| Crystal | Space group | Case | Functional | Remark | Result | measured |
|---|---|---|---|---|---|---|
| Zr8Fe3Ge | P422, tetragonal | - | DFT-PBEsol | - | volume 18.3 Å³ per atom | - |
| V3C2N | Immm, orthorhombic | - | DFT (r2SCAN) | - | longest distance from C to its first shell of neighbours 2.065 Å | - |
| AgIrS2 | R-3m | - | DFT-PBEsol | - | mean electron effective mass 0.31 electron masses | - |
| ZnAl2SiN4 | I-42m, tetragonal | - | r2SCAN+SOC | - | formation energy -1.29 eV per atom | - |
| VO | P4/nmm, tetragonal | - | DFT-PBEsol | - | lattice constant a 2.797 Å; lattice constant c 4.436 Å; density 6.405 g/cm³; mean distance to the nearest neighbour 2.037 Å; shortest distance from O to its first shell of neighbours 2.037 Å; longest distance from O to its first shell of neighbours 2.118 Å | VO (Fm-3m): density 5.76 g/cm³ (288 to 298 K) |
| Sc2TiRh3 | P4/mmm, tetragonal | - | hybrid DFT (HSE06) | doubtful: it includes the strain energy of another functional's geometry | formation energy -1.13 eV per atom | - |
| Ru2PtAl3 | Cmmm, orthorhombic | under 3 GPa pressure | DFT (r2SCAN) | - | density of states within about 0.2 eV of the Fermi level 0.215 states/eV per atom | - |
| HfZrNbTe6 | P3m1 | +1.6% biaxial strain in the (0001) plane | rVV10 | - | lowest optical phonon at the zone centre (negative if imaginary) 20.29 cm⁻¹ | - |
| TiPtS2Te2 | P3m1, trigonal | - | hybrid DFT (HSE06) | doubtful: it includes the strain energy of another functional's geometry | formation energy -0.82 eV per atom | - |
| stannite Cu2ZnGeSe4 | I-42m, tetragonal | same cell size and shape as Cu2ZnSnSe4 | DFT (r2SCAN) | - | mean distance to the nearest neighbour 2.455 Å; mean distance from the Ge site to its 4 nearest neighbours 2.453 Å | - |
| CsRb2NbSe3Te | Cm, monoclinic | under uniaxial strain of +3% in the [010] direction, other dimensions fixed | PET-OMat-S (machine-learned potential) | - | lowest optical phonon at the zone centre (negative if imaginary) 26.79 cm⁻¹ | - |
| Mg2IrCu3 | R-3m, rhombohedral | - | mBEEF | - | volume 14.2 Å³ per atom | - |
| Zr2RuSi2 | Immm | - | RPA@r2SCAN | - | formation energy -0.89 eV per atom | - |
| Rb3YBr6 | R-3 | on the lattice of Rb3ScBr6 | DFT (r2SCAN) | - | lowest optical phonon at the zone centre (negative if imaginary) 31.04 cm⁻¹; mean electronic relative permittivity 2.683; long-wavelength refractive index (mean over directions) 1.638; birefringence (extraordinary less ordinary index) 0.006 | - |
| Cu2InAlS4 | I-42m, tetragonal | - | PBEsol+U | - | lowest optical phonon at the zone centre (negative if imaginary) 73.10 cm⁻¹ | - |
| Mg4P6As12S | I-43m | - | DFT (r2SCAN) | - | formation energy -0.04 eV per atom | - |